Q: What does r²SCAN+rVV10 with HSE06 band edges give for the I vacancy in I4 Na2 Pb1 [Cmmm, no. 65] (site 4g at 0.24 0 0) (remark: further charges may be stable)?
A: The PL band width W(300 K) for hole capture by the 0 state is 0.52 eV.

Q: What does r²SCAN+rVV10 give for Ag1 I1 Sb1 [P-1, no. 2]?
A: The calculated smallest same-k valence-to-conduction gap with SOC is 1.03 eV.

Task: estimate the r2SCAN meta-GGA result for the (10-10) surface of wurtzite ZnSe [P63mc] (ending in ZnSe over ZnSe).
Answer: Zn surface-atom displacement along the outward normal, referenced to the slab center -0.57 Å and Se surface-atom displacement along the outward normal, referenced to the slab center 0.17 Å

Q: What does r²SCAN with HSE06 band edges give for a H interstitial defect in O12 Sc6 W1 [R-3, no. 148]?
A: The ZPL for capture of a valence-band hole (initial charge state 0) is 3.68 eV, the Franck–Condon relaxation energy on hole trapping by the 0 charge state is 0.93 eV, the mean phonon energy E_ph for capture of a hole by the 0 charge state is 82 meV, the lower bound to the Huang-Rhys S factor for hole capture at a centre in charge state 0 is 11.4, the classical barrier ΔE_b for non-radiative hole capture in the 0 charge state is 2.03 eV and the emission maximum assuming radiative hole capture by a center of charge 0 is 2.75 eV.

Q: What does r²SCAN+rVV10 with HSE06 band edges give for As on Te's site in GeNb2Te4 [P21/c] (site 4e at 0.06 0.01 0.38, in the growth that favours it most)?
A: The formation energy with the Fermi level at midgap is 0.53 eV.

Q: What does r²SCAN with HSE06 band edges give for interstitial P in Ca3InP3 [Pnma] (remark: further charges may be stable)?
A: The N_unpaired (q = +3) is 0.00, the N_unpaired (q = +2) is 1, the N_unpaired (q = +1) is 0.00, the N_unpaired (q = 0) is 1 and the N_unpaired (q = -1) is 0.00.

Task: estimate the r2SCAN meta-GGA result for Al2 Co3 Fe1(1 1 0) surface [P4/mmm, no. 123] (terminated by Al2 Co3 Fe1 over Al2 Co3 Fe1).
Answer: local magnetic moment of the topmost Fe atoms 3.09 μ_B and local magnetic moment of the topmost Co atoms 1.52 μ_B

Task: estimate the r2SCAN meta-GGA result for a disordered solid solution of Mo0.619Cr0.381Si2 [P6222, no. 180].
Answer: ΔH_mix 20.8 meV atom⁻¹, interaction parameter of mixing Ω_mix 0.264 eV per shared site, mass density 5.90 g/cc and excess volume over the linear Vegard interpolation between end members 0.6 %